DFT results

When TmPd5As (space group P4/mmm) is calculated with r2SCAN meta-GGA, the bulk modulus B is 152 GPa.
We ran r2SCAN meta-GGA on dimethyltellurium diiodide (C2H6TeI2) (space group C2/c) and found that its net spin moment is 0.00 μB/atom.
We ran r2SCAN meta-GGA on Co2MnSi (space group P4/mmm) and found that its calculated band gap Eg is 0.00 eV. Measurements on Co2MnSi (full-Heusler, Fm-3m) find a band gap of 0 eV (metallic, no gap).
When ordered Mg0.2Zn0.8S (space group P3m1) is calculated with HSE06 hybrid DFT, the calculated smallest direct gap is 3.51 eV.
When ilmenite-type MgGeO3 (space group R-3) is calculated with r2SCAN meta-GGA, the net spin moment is 0.00 μB/atom.
When GeSi2Se6 (space group C2/c) is calculated with r2SCAN meta-GGA, the density is 4.13 g/cm^3, the energy relative to the most stable decomposition products is 65 meV per atom and the cohesive energy is 3.54 eV/atom.
When K2SiAs2 (space group Ibam) is calculated with r2SCAN meta-GGA, the V/N is 29.6 Å3/atom.
We ran r2SCAN meta-GGA on the (111) zincblende ruthenium mononitride surface and found that its surface energy γ is 0.99 J/m².